Simulation summary

1. TbYNi4 [F-43m], biaxially strained by +1% in the (001) plane: DFT (PBEsol) magnetic moment 1.00 μ_B/atom
2. ZnSiO3 [Cm]: HSE06+D3(BJ) calculated lowest direct band-gap energy E_dir 2.866 eV
3. PrBi2O4I [P4/mmm], uniaxial strain ∥ [100]: +1%: DFT (PBEsol) calculated band-gap energy 0.00 eV
4. Cu3AsSe4 [I-42m], biaxially strained by +2% in the (001) plane: r2SCAN meta-GGA near-Fermi-level density of states (DOS, window half-width ≈ 0.2 eV) 0.274 states/eV per atom, strain energy per atom 3.698 meV/atom, mean biaxial stress (tension positive) 1.397 GPa